When a neutral H interstitial (H$_\text{i}$) in Cd$_{4}$HgZnTe$_{6}$ in No. 8 (36-atom cell, μ$_{i}$ = μ$_{i}$(pure element)) is calculated with PET-OMAD-S (machine-learned potential), the ΔE$_{f}$ is 0.92 eV.
We ran hybrid DFT (HSE06) on zinc-blende BeSe in F-43m and found that its atomic volume is 17.0 Å^3/atom.
We ran PBEsol+DMFT on Ir$_{2}$Cu$_{2}$S$_{5}$O in No. 1 and found that its largest local d moment surviving at long times in the paramagnet is 0.003 Bohr magnetons, its largest instantaneous d-electron local moment is 0.309 Bohr magnetons and its quasiparticle mass enhancement factor m*/m$_{b}$ is 1.000.
When RuZn6 in Fm-3m is calculated with DFT-PBEsol, the Poisson's ratio (Hill) is 0.301, the v$_{L}$ (polycrystal) is 4.985 km/s, the speed of sound (shear waves, polycrystal) is 2.661 km/s and the Debye temperature derived from elastic moduli is 361.4 K.
We ran vdW-DF2 on the (010) Ag$_{2}$GeS$_{2}$Te surface in No. 44 (5.9 Å thick layer) (remark: doubtful: it includes the strain energy of another functional's geometry) and found that its surface energy is 0.35 J m-2.
We ran DFT (r2SCAN) on a Pt dopant on a Pd site (Pt$_\text{Pd}$) in MgPdNiO$_{4}$ in No. 74 (1/4 substitution) and found that its substitution energy is -0.37 eV.
When the (100) Cu$_{2}$InFeSe$_{4}$ surface in No. 121 (8.5 Å thick layer) is calculated with DFT (r2SCAN), the vacuum work function is 5.22 eV.
We ran DFT (r2SCAN) on Rh$_{3}$Al in No. 127 and found that its a is 5.182 Å and its c-axis length is 4.073 Å.